Calculated properties

Calculations on Magnéli phase O11Ti6 with rev-vdW-DF2 (remark: has imaginary modes; open d shells are described poorly without a U) yield an energy difference E(C2/m) − E(this phase) of 0.010 eV atom⁻¹.